Calculations on thermal atomic layer deposition of WSi2 from W(CO)6 followed by Si2H6 on the Si-terminated (112) surface of tetragonal WSi2 (doses: 10 Pa for 2 s then 100 Pa for 10 s, with 5 s purges) with a mean-field microkinetic model on RPBE//rev-vdW-DF2 (worse than guessing on published processes) (remark: this model missed its lab check; growth from the precursor alone may be false; the model has no sink for the precursor's carbon, so any that stays limits growth; saturation is unsure, as dense layers rebuild the surface; no growth of WSi2; that may be false, as this functional puts deposition too far uphill) yield a net Si gain per ALD cycle at a substrate temperature of 400 °C of 0.00 atoms/nm² and a net W gain per ALD cycle at a substrate temperature of 400 °C of 0.00 atoms/nm².
With a mean-field microkinetic model on optB88-vdW//rev-vdW-DF2 (worse than guessing on published processes), we obtain for thermal ALD of TiSi2 on Si-terminated C49-TiSi2(021) (axes a < c < b) from Ti(N(CH3)2)4, then SiH4, then H2 (doses: 10 Pa for 2 s then 100 Pa for 10 s then 100 Pa for 10 s, with 5 s purges) (remark: this model missed its lab check; the model has no sink for the precursor's carbon, so any that stays limits growth; no growth of TiSi2, with solid Si3N4 favoured; that may be false, as this functional puts deposition too far uphill; not yet steady) a net Si gain per ALD cycle at a substrate temperature of 100 °C of 0.00 atoms/nm² and a net Ti gain per ALD cycle at a substrate temperature of 100 °C of 0.00 atoms/nm².
Calculations on thermal ALD of TaSi2 on Si-terminated TaSi2(10-12) from TaCp(CO)4, then SiH4, then H2 (doses: 10 Pa for 2 s then 100 Pa for 10 s then 100 Pa for 10 s, with 5 s purges) with a mean-field microkinetic model on r2SCAN+rVV10//rev-vdW-DF2 (worse than guessing on published processes) (remark: this model missed its lab check; the model has no sink for the precursor's carbon, so any that stays limits growth; saturation is unsure, as dense layers rebuild the surface; no growth of TaSi2, with solid SiC favoured; that may be false, as this functional puts deposition too far uphill; not yet steady) yield a net Si gain per ALD cycle at a substrate temperature of 100 °C of 0.00 atoms/nm² and a net Ta gain per ALD cycle at a substrate temperature of 100 °C of 0.00 atoms/nm².